Simulation summary

r²SCAN gives AgTi4(PO4)6 (No. 2) an effective density of states in the valence band at 300 K of 1.7e+20 per cm³, a spacing between the uppermost valence band and the next one of like spin of 0.05 eV and an energy offset to the valence-band maximum of the other spin channel of 0.07 eV.
r²SCAN+rVV10 gives BaMgAs2 (No. 42) a density of states at the Fermi energy of 0.034 per eV per atom.
r²SCAN gives Ag3Au2Bi2 (C2/m) a ρλ along the worst axis of 21.5 ×10⁻¹⁶ Ω m².
r²SCAN gives YZr2Sn (Cmcm) (remark: metallic, and in good metals electrons carry most of the heat) a Pugh's ductility index (B/G) of 1.67, a speed of longitudinal sound waves of 4.75 km s⁻¹, a shear-wave speed c_s of 2.74 km s⁻¹, an average speed of sound of 3.04 km s⁻¹, a characteristic Debye temperature Θ of 307 K and a κ_ph,min of 0.65 W m-1 K-1.
r²SCAN+rVV10 gives Ba8PdAu3 (No. 166) a net magnetization of 0.025 T and a spin polarisation P(E_F) of 6 %.
r²SCAN predicts that MgIn14Sn (No. 38) has a Fermi-level DOS including spin-orbit effects of 0.41 per eV per atom.
r²SCAN gives TlMg(SO4)2 (R-3) an average Tl Bader charge of 1.25 e, an average Mg Bader charge of 1.79 e, an average S Bader charge of 4.08 e and an average O Bader charge of -1.40 e.
r²SCAN with spin–orbit coupling gives SrSnOTe (No. 57) a valence-band spin splitting of 0.00 meV, a valence-band spin-splitting coefficient α of 0.00 eV Å, a conduction band spin-splitting energy of 0.00 meV and a conduction band spin splitting parameter α_c of 0.00 eV Å.
r²SCAN+rVV10 predicts that Fr2NbIBr5 (No. 107) has an average Fr Bader charge of 0.86 e, an average Nb Bader charge of 1.93 e, an average I Bader charge of -0.55 e and an average Br Bader charge of -0.62 e.
r²SCAN+rVV10 gives Na3Dy2AcTe6 (No. 12) (remark: 4f levels left out) a ΔE_hull of 12 meV per atom, a density ρ of 5.86 g/cm^3 and an E_form (SOC) of -1.567 eV/atom.
r²SCAN predicts that TiNiPtIn (No. 216) has a per-atom electron population of the occupied In(5s) states of 1.2, an E_F-referenced center of mass of the occupied In 5s partial DOS of -7.06 eV, a per-atom electron population of the occupied In(5p) states of 2.6 and an E_F-referenced center of mass of the occupied In 5p partial DOS of -3.84 eV.
r²SCAN+rVV10 predicts that AgGa2Te3I (No. 8) has an average Ag Bader charge of 0.18 e, an average Ga Bader charge of 0.74 e, an average Te Bader charge of -0.43 e and an average I Bader charge of -0.37 e.